{"compound": "the gas-phase protolysis SiH(CH3)3 + CH3C(O)OH → SiH(CH3)2(OC(CH3)(O)) + CH4", "method": "ωB97X-D3(BJ)", "singlet TS entropy relative to isolated reactants (T = 298 K, p = 1 bar) [J/(mol K)]": -172.7, "ZPE(TS) − ΣZPE(isolated reactants) for the singlet path [kJ mol⁻¹]": -4.3}
{"compound": "gas-phase oxidative addition Mo(EtCp)2 + NH3 → MoH(EtCp)2(NH2)", "method": "ωB97X-D3(BJ)", "entropy change from separated reactants to the triplet-path TS at 298 K and 1 bar [J/(mol K)]": -142.2, "ZPE correction to ΔH‡ (triplet surface, relative to separated reactants) [kJ mol⁻¹]": -5.0}
{"compound": "gas-phase reaction between OsO4 and N2H4 yielding the addition product OsO3(NH2NH)(OH)", "method": "ωB97X-D3(BJ)", "singlet TS entropy relative to isolated reactants (T = 298 K, p = 1 bar) [J/(mol K)]": -148.7, "ZPE(TS) − ΣZPE(isolated reactants) for the singlet path [kJ mol⁻¹]": -5.0}
{"compound": "protonolysis reaction W(OH)3Cl3(g) + H2O(g) → W(OH)4Cl2(g) + HCl(g)", "method": "ωB97X-D3(BJ)", "singlet TS entropy relative to isolated reactants (T = 298 K, p = 1 bar) [J/(mol K)]": -165.0, "ZPE(TS) − ΣZPE(isolated reactants) for the singlet path [kJ mol⁻¹]": 1.4}
{"compound": "the gas-phase abstraction Ir(EtCp)(CO)2 + NH2 → Ir(cyclo[C(CH2CH2)CHCHCHCH])(CO)2 + NH3", "method": "ωB97X-D3(BJ)", "S(TS) − S(separated reactants) at 298 K and 1 bar on the doublet spin surface [J/(mol K)]": -152.7, "ZPE correction to the doublet barrier height measured from the isolated reactants [kJ mol⁻¹]": -1.6}
{"compound": "protonolysis reaction Zr(OH)F3(g) + H2O(g) → Zr(OH)2F2(g) + HF(g)", "method": "ωB97X-D3(BJ)", "singlet TS entropy relative to isolated reactants (T = 298 K, p = 1 bar) [J/(mol K)]": -134.2, "ZPE(TS) − ΣZPE(isolated reactants) for the singlet path [kJ mol⁻¹]": -0.3}
{"compound": "gas-phase ligand exchange Sn(N(CH3)2)4 + Zn(C2H5)2 → Sn(N(CH3)2)3(C2H5) + Zn(N(CH3)2)(C2H5)", "method": "ωB97X-D3(BJ)", "singlet TS entropy relative to isolated reactants (T = 298 K, p = 1 bar) [J/(mol K)]": -221.7, "ZPE(TS) − ΣZPE(isolated reactants) for the singlet path [kJ mol⁻¹]": 9.2}
{"compound": "gas-phase protolysis MoO2(acac)2 + CH3CH(CH3)OH → MoO2(CH3CH(CH3)O)(acac) + Hacac", "system": "Hacac: acetylacetone (enol), acac: acetylacetonate", "method": "ωB97X-D3(BJ)", "singlet TS entropy relative to isolated reactants (T = 298 K, p = 1 bar) [J/(mol K)]": -190.3, "ZPE(TS) − ΣZPE(isolated reactants) for the singlet path [kJ mol⁻¹]": -5.9}
{"compound": "the gas-phase protolysis TaCl5 + PH3 → Ta(PH2)Cl4 + HCl", "method": "ωB97X-D3(BJ)", "singlet TS entropy relative to isolated reactants (T = 298 K, p = 1 bar) [J/(mol K)]": -148.3, "ZPE(TS) − ΣZPE(isolated reactants) for the singlet path [kJ mol⁻¹]": -1.2}
{"compound": "the gas-phase reaction SnH3Ph → SnH2 + C6H6", "method": "PBE0-D3(BJ)", "remark": "not checked against measurements", "ΔS‡ (298 K, 1 bar), one step [J/(mol K)]": 0}
{"compound": "GeH4 + AlI3 → GeH3I + AlHI2 (gas-phase ligand exchange)", "method": "ωB97X-D3(BJ)", "singlet TS entropy relative to isolated reactants (T = 298 K, p = 1 bar) [J/(mol K)]": -137.4, "ZPE(TS) − ΣZPE(isolated reactants) for the singlet path [kJ mol⁻¹]": 4.3}
{"compound": "gas-phase protolysis Pt(acac)2 + (CH3)3CNH2 → Pt((CH3)3CNH)(acac) + Hacac", "system": "Hacac: acetylacetone (enol), acac: acetylacetonate", "method": "ωB97X-D3(BJ)", "singlet TS entropy relative to isolated reactants (T = 298 K, p = 1 bar) [J/(mol K)]": -178.6, "ZPE(TS) − ΣZPE(isolated reactants) for the singlet path [kJ mol⁻¹]": 0.3}